First-principles data

compound	symmetry	case	method	remark	result
4H-SiC	P63mc	Fe on Si's site, 4H polytype, hexagonal (h) Si site, charge -1, 5 unpaired electrons, no free-carrier scattering, 1e20 defects/cm³	HSE06 (partly with r2SCAN force constants) + T-matrix and Boltzmann transport	the same calculation in r2SCAN missed its lab check on dopants that give free carriers; leaves out scattering by the defect's spin or reorientation	mean inverse phonon lifetime at 2 THz from the defect mass difference alone 0.076 ns⁻¹; mean inverse phonon lifetime at 3 THz from the defect mass difference alone 0.44 ns⁻¹; mean inverse phonon lifetime at 4 THz from the defect mass difference alone 1.8 ns⁻¹; mean inverse phonon lifetime at 6 THz from the defect mass difference alone 22 ns⁻¹; mean inverse phonon lifetime at 8 THz from the defect mass difference alone 99 ns⁻¹; mean inverse phonon lifetime at 12 THz from the defect mass difference alone 46 ns⁻¹
diamond cubic Si	Fd-3m	H_Si defect, 1×10²⁰ cm⁻³ defects in the +1 charge state, H displaced on relaxation into an interstitial–vacancy-like pair, without phonon–carrier scattering	r2SCAN + T-matrix and Boltzmann transport	this method missed its lab check on dopants that give free carriers; rough, as an atom is too loosely held to be harmonic	mean inverse phonon lifetime at 1 THz from the defect mass difference alone 0.023 ns⁻¹; mean inverse phonon lifetime at 1.5 THz from the defect mass difference alone 0.12 ns⁻¹; mean inverse phonon lifetime at 2 THz from the defect mass difference alone 0.38 ns⁻¹; mean inverse phonon lifetime at 3 THz from the defect mass difference alone 2.2 ns⁻¹; mean inverse phonon lifetime at 4 THz from the defect mass difference alone 11 ns⁻¹; mean inverse phonon lifetime at 6 THz from the defect mass difference alone 55 ns⁻¹
wurtzite ZnO	P63mc	Y on Zn's site, charge +1, no free-carrier scattering, 1e20 defects/cm³	HSE06 (partly with r2SCAN force constants) + T-matrix and Boltzmann transport	the same calculation in r2SCAN missed its lab check on dopants that give free carriers; the longest shear waves are probably too slow	mean inverse phonon lifetime at 0.5 THz from the defect mass difference alone 0.0014 ns⁻¹; mean inverse phonon lifetime at 1 THz from the defect mass difference alone 0.023 ns⁻¹
zinc-blende AlAs	-	C_Al defect, charge state +1, free-carrier scattering neglected, defect concentration 1 × 10²⁰ cm⁻³	PBEsol (partly with r2SCAN force constants) + T-matrix and Boltzmann transport	the same calculation in r2SCAN missed its lab check on dopants that give free carriers	mean inverse phonon lifetime at 0.5 THz from the defect mass difference alone 0.00078 ns⁻¹; mean inverse phonon lifetime at 1 THz from the defect mass difference alone 0.014 ns⁻¹; mean inverse phonon lifetime at 1.5 THz from the defect mass difference alone 0.088 ns⁻¹; mean inverse phonon lifetime at 2 THz from the defect mass difference alone 0.47 ns⁻¹; mean inverse phonon lifetime at 3 THz from the defect mass difference alone 3.9 ns⁻¹; mean inverse phonon lifetime at 4 THz from the defect mass difference alone 4.8 ns⁻¹
bixbyite In2O3	Ia-3	Co_In defect, indium site of S6 point symmetry, uncharged, [defect] = 1 × 10²⁶ m⁻³	r2SCAN + T-matrix and Boltzmann transport	this method missed its lab check	mean inverse phonon lifetime at 0.5 THz from the defect mass difference alone 0.0037 ns⁻¹; mean inverse phonon lifetime at 1 THz from the defect mass difference alone 0.056 ns⁻¹; mean inverse phonon lifetime at 1.5 THz from the defect mass difference alone 0.29 ns⁻¹; mean inverse phonon lifetime at 2 THz from the defect mass difference alone 0.97 ns⁻¹; mean inverse phonon lifetime at 3 THz from the defect mass difference alone 9.7 ns⁻¹; mean inverse phonon lifetime at 4 THz from the defect mass difference alone 22 ns⁻¹
cubic AsIn	F-43m	Mg_In defect, charge state -1, free-carrier scattering neglected, defect concentration 1 × 10²⁰ cm⁻³	PBEsol (partly with r2SCAN force constants) + T-matrix and Boltzmann transport	the same calculation in r2SCAN missed its lab check on dopants that give free carriers; the change in the bonds probably reaches beyond the atoms calculated; the host's gap nearly or wholly closes in this functional	mean inverse phonon lifetime at 0.5 THz from the defect mass difference alone 0.045 ns⁻¹; mean inverse phonon lifetime at 1 THz from the defect mass difference alone 1.0 ns⁻¹; mean inverse phonon lifetime at 1.5 THz from the defect mass difference alone 14 ns⁻¹; mean inverse phonon lifetime at 2 THz from the defect mass difference alone 35 ns⁻¹
zinc-blende GaP	F-43m	C_P defect, charge state -1, free-carrier scattering neglected, defect concentration 1 × 10²⁰ cm⁻³	PBEsol (partly with r2SCAN force constants) + T-matrix and Boltzmann transport	the same calculation in r2SCAN missed its lab check on dopants that give free carriers	mean inverse phonon lifetime at 0.5 THz from the defect mass difference alone 0.00080 ns⁻¹; mean inverse phonon lifetime at 1 THz from the defect mass difference alone 0.014 ns⁻¹; mean inverse phonon lifetime at 1.5 THz from the defect mass difference alone 0.079 ns⁻¹; mean inverse phonon lifetime at 2 THz from the defect mass difference alone 0.34 ns⁻¹; mean inverse phonon lifetime at 3 THz from the defect mass difference alone 3.3 ns⁻¹
zinc-blende Ge0.5Si0.5	-	Zn_Si defect, ordered model, q = -2, n_def = 1×10²⁰ cm⁻³, without phonon-carrier scattering	r2SCAN + T-matrix and Boltzmann transport	this method missed its lab check on dopants that give free carriers; the real, disordered material conducts heat much less well	mean inverse phonon lifetime at 0.5 THz from the defect mass difference alone 0.0026 ns⁻¹; mean inverse phonon lifetime at 1 THz from the defect mass difference alone 0.046 ns⁻¹; mean inverse phonon lifetime at 1.5 THz from the defect mass difference alone 0.29 ns⁻¹; mean inverse phonon lifetime at 2 THz from the defect mass difference alone 1.5 ns⁻¹; mean inverse phonon lifetime at 3 THz from the defect mass difference alone 16 ns⁻¹; mean inverse phonon lifetime at 4 THz from the defect mass difference alone 8.5 ns⁻¹
cubic AsB	-	Hf_B defect, 1E20 defects/cm3 of charge +1, Hf relaxes away from the ideal site, phonon scattering by carriers not included	PBEsol (partly with r2SCAN force constants) + T-matrix and Boltzmann transport	the same calculation in r2SCAN missed its lab check on dopants that give free carriers; from a small supercell, whose images affect the defect strongly	mean inverse phonon lifetime at 1.5 THz from the defect mass difference alone 1.9 ns⁻¹; mean inverse phonon lifetime at 2 THz from the defect mass difference alone 10 ns⁻¹; mean inverse phonon lifetime at 3 THz from the defect mass difference alone 250 ns⁻¹; mean inverse phonon lifetime at 4 THz from the defect mass difference alone 73 ns⁻¹; mean inverse phonon lifetime at 6 THz from the defect mass difference alone 39 ns⁻¹; mean inverse phonon lifetime at 8 THz from the defect mass difference alone 58 ns⁻¹
cassiterite (O2Sn)	-	Sn-site vanadium, charge state +1, free-carrier scattering neglected, defect concentration 1 × 10²⁰ cm⁻³	PBEsol (partly with r2SCAN force constants) + T-matrix and Boltzmann transport	the same calculation in r2SCAN missed its lab check on dopants that give free carriers; the change in the bonds probably reaches beyond the atoms calculated	mean inverse phonon lifetime at 1.5 THz from the defect mass difference alone 0.29 ns⁻¹; mean inverse phonon lifetime at 2 THz from the defect mass difference alone 1.0 ns⁻¹; mean inverse phonon lifetime at 3 THz from the defect mass difference alone 7.5 ns⁻¹; mean inverse phonon lifetime at 4 THz from the defect mass difference alone 29 ns⁻¹; mean inverse phonon lifetime at 6 THz from the defect mass difference alone 34 ns⁻¹; mean inverse phonon lifetime at 8 THz from the defect mass difference alone 60 ns⁻¹
monoclinic Ga2O3	-	Fe_Ga defect, octahedral Ga site, charge +2, 3 unpaired electrons, no free-carrier scattering, 1e20 defects/cm³	PBEsol (partly with r2SCAN force constants) + T-matrix and Boltzmann transport	the same calculation in r2SCAN missed its lab check on dopants that give free carriers; leaves out scattering by the defect's spin or reorientation; the change in the bonds probably reaches beyond the atoms calculated; the longest shear waves are probably too slow; sensitive to a small gap between the defect's levels	mean inverse phonon lifetime at 1 THz from the defect mass difference alone 0.0036 ns⁻¹
cubic diamond (C)	-	N_C defect, charge 0, 1 unpaired e⁻, defect conc. 1E20/cm³	HSE06 (partly with r2SCAN force constants) + T-matrix and Boltzmann transport	the same calculation in r2SCAN missed its lab check; leaves out scattering by the defect's spin or reorientation; from a small supercell, whose images affect the defect strongly	mean inverse phonon lifetime at 4 THz from the defect mass difference alone 0.0011 ns⁻¹; mean inverse phonon lifetime at 6 THz from the defect mass difference alone 0.0060 ns⁻¹; mean inverse phonon lifetime at 8 THz from the defect mass difference alone 0.021 ns⁻¹; mean inverse phonon lifetime at 12 THz from the defect mass difference alone 0.14 ns⁻¹; mean inverse phonon lifetime at 16 THz from the defect mass difference alone 0.76 ns⁻¹; mean inverse phonon lifetime at 24 THz from the defect mass difference alone 2.7 ns⁻¹
diamond-cubic Ge	Fd-3m	Ta_Ge defect, defect conc. 1E20/cm3, q = -1, 2 unpaired e⁻, excl. free-carrier scattering	r2SCAN + T-matrix and Boltzmann transport	this method missed its lab check on dopants that give free carriers; leaves out scattering by the defect's spin or reorientation	mean inverse phonon lifetime at 0.5 THz from the defect mass difference alone 0.026 ns⁻¹; mean inverse phonon lifetime at 1 THz from the defect mass difference alone 0.59 ns⁻¹; mean inverse phonon lifetime at 1.5 THz from the defect mass difference alone 7.6 ns⁻¹; mean inverse phonon lifetime at 2 THz from the defect mass difference alone 55 ns⁻¹; mean inverse phonon lifetime at 3 THz from the defect mass difference alone 21 ns⁻¹; mean inverse phonon lifetime at 4 THz from the defect mass difference alone 8.4 ns⁻¹
wurtzite AlN	P63mc	As_Al defect, 1E20 defects/cm3 of charge -2, As relaxes away from the ideal site, phonon scattering by carriers not included	r2SCAN + T-matrix and Boltzmann transport	this method missed its lab check on dopants that give free carriers	mean inverse phonon lifetime at 2 THz from the defect mass difference alone 0.43 ns⁻¹; mean inverse phonon lifetime at 3 THz from the defect mass difference alone 2.9 ns⁻¹; mean inverse phonon lifetime at 4 THz from the defect mass difference alone 15 ns⁻¹; mean inverse phonon lifetime at 6 THz from the defect mass difference alone 180 ns⁻¹; mean inverse phonon lifetime at 8 THz from the defect mass difference alone 60 ns⁻¹; mean inverse phonon lifetime at 12 THz from the defect mass difference alone 56 ns⁻¹
B1 MgO	-	P_O defect, charge state -1, free-carrier scattering neglected, defect concentration 1 × 10²⁰ cm⁻³	PBEsol (partly with r2SCAN force constants) + T-matrix and Boltzmann transport	the same calculation in r2SCAN missed its lab check on dopants that give free carriers	mean inverse phonon lifetime at 2 THz from the defect mass difference alone 0.037 ns⁻¹; mean inverse phonon lifetime at 3 THz from the defect mass difference alone 0.20 ns⁻¹; mean inverse phonon lifetime at 4 THz from the defect mass difference alone 0.67 ns⁻¹; mean inverse phonon lifetime at 6 THz from the defect mass difference alone 4.4 ns⁻¹; mean inverse phonon lifetime at 8 THz from the defect mass difference alone 10 ns⁻¹; mean inverse phonon lifetime at 12 THz from the defect mass difference alone 20 ns⁻¹
zinc-blende BN	-	Si_N defect, charge state -1, free-carrier scattering neglected, defect concentration 1 × 10²⁰ cm⁻³	HSE06 (partly with r2SCAN force constants) + T-matrix and Boltzmann transport	the same calculation in r2SCAN missed its lab check on dopants that give free carriers	mean inverse phonon lifetime at 3 THz from the defect mass difference alone 0.028 ns⁻¹; mean inverse phonon lifetime at 4 THz from the defect mass difference alone 0.093 ns⁻¹; mean inverse phonon lifetime at 6 THz from the defect mass difference alone 0.56 ns⁻¹; mean inverse phonon lifetime at 8 THz from the defect mass difference alone 2.3 ns⁻¹; mean inverse phonon lifetime at 12 THz from the defect mass difference alone 26 ns⁻¹; mean inverse phonon lifetime at 16 THz from the defect mass difference alone 63 ns⁻¹